DFT results

Si, substitutional tin dopant adjacent to an interstitial carbon atom (Sn_Si–C_i), lowest formation energy configuration for each q | r²SCAN | relaxation volume (charge state -1, electron reservoir at the VBM) 18.1 Å³ | trace of the relaxation volume tensor for q = -1, EF at the CBM 20.9 Å³ | lowest (most negative or least positive) strain derivative of the formation energy among defect orientations, (001) biaxial tension, charge state -1, Fermi level at the valence band maximum -235 meV/% | maximum dE_f/dε over defect orientations for biaxial tensile strain in the (001) plane, q = -1, EF at the VBM 54 meV/% | strain derivative of the defect formation energy for uniaxial stress along [110] (tensile strain positive), charge state -1, EF at the VBM, minimum over defect orientations -123 meV/% | upper limit over orientations of the formation energy vs. tensile strain slope, uniaxial stress along [110], charge -1, Fermi energy at the valence band edge 68 meV/%
cubic Al3Sc (space group No. 221), migration of the oxygen interstitial, at the highest-energy saddle point for 3D diffusion, O coordinated by 3 Al and 2 Sc | r²SCAN (remark: rough, from a coarse k-mesh) | trace of the relaxation volume tensor 8.0 Å³
Nb, silicon–vacancy pair (SiNb–VNb), at the global minimum of its migration energy profile | GGA-PBEsol (remark: this method missed its lab check) | trace of the relaxation volume tensor -13.5 Å³
AlN, substitutional iron impurity at the aluminum site (FeAl), lowest formation energy configuration for each q | r²SCAN (remark: not checked against measurements) | relaxation volume (charge state -1, electron reservoir at the VBM) 4.6 Å³ | trace of the relaxation volume tensor for q = -1, EF at the CBM -2.1 Å³ | slope of defect formation energy vs. (001) biaxial tensile strain, charge state -1, Fermi level at VBM -196 meV/% | slope of defect formation energy vs. tensile strain, uniaxial stress along [100], charge -1, Fermi level at the valence band edge -70 meV/%
alpha-quartz SiO2 (space group No. 154), interstitial silver atom (Ag_i), lowest formation energy configuration for each q | DD-r²SCAN (remark: not checked against measurements) | relaxation volume (charge state +2, electron reservoir at the VBM) 7.5 Å³ | trace of the relaxation volume tensor for q = +2, EF at the CBM 48.9 Å³
VSi2 (space group P6222), V on Si's site | r²SCAN | defect relaxation volume (162-site supercell) 2.6 Å³ | net atomic charge of antisite V from Bader analysis 0.68 e
TiN, substitutional platinum impurity at the titanium site (PtTi) | GGA-PBEsol (remark: not checked against measurements) | trace of the relaxation volume tensor 6.3 Å³ | minimum dE_f/dε over defect orientations for biaxial tensile strain in the (001) plane -214 meV/% | biaxial strain coefficient of the defect formation energy ((001) plane, tensile positive), highest value over all orientations -142 meV/% | lowest slope of formation energy vs. tensile strain among defect orientations, uniaxial stress along [100] -119 meV/% | highest slope of formation energy vs. tensile strain among defect orientations, uniaxial stress along [100] -59 meV/%
Mo (space group Im-3m), Br migration by the interstitial mechanism, at the highest saddle for diffusion in three dimensions, Br next to 5 Mo, host Mo displaced off the lattice sites | r²SCAN (remark: rough, from a coarse k-mesh) | trace of the relaxation volume tensor 24.9 Å³